First-principles data

When Cd2Hg2S3Se in P3m1 (-1% biaxial strain in the (10-10) plane) is calculated with PET-OMat-S (machine-learned potential), the lowest optical-branch frequency at the BZ center (negative for an imaginary mode) is 23.63 1/cm.
When ordered Mg0.25Cd0.25Zn0.5O in Amm2 (uniaxially strained by -0.8% along [010]) is calculated with PET-OMat-S (machine-learned potential), the lowest optical-branch frequency at the BZ center (negative for an imaginary mode) is 51.45 1/cm.
When ScInCu2O4 in P-3m1 (cell parameters taken from Cu2InAlO4) is calculated with r2SCAN+D3(BJ), the lowest optical-branch frequency at the BZ center (negative for an imaginary mode) is 21.78 1/cm.
We ran PBE on CdCaO2 in P4/mmm and found that its lowest optical-branch frequency at the BZ center (negative for an imaginary mode) is -248.6 1/cm.